the reaction Rh(acac)(CO)2* + O* → Rh(CH3C(O)CHC(CH2)O)(CO)2* + OH* on Rh(100), acac: acetylacetonate
functional: harmonic transition-state theory on optB88-vdW//rev-vdW-DF2
remark: the same calculation in rev-vdW-DF2 missed its lab check on barriers
log10 of the forward rate constant in s⁻¹ (200 °C, per site at unit coverages): 3.1
log10 of the forward rate constant in s⁻¹ (300 °C, per site at unit coverages): 4.7
log10 of the forward rate constant in s⁻¹ (400 °C, per site at unit coverages): 5.8
log10 of the backward rate constant in s⁻¹ (300 °C, per site at unit coverages): 3.9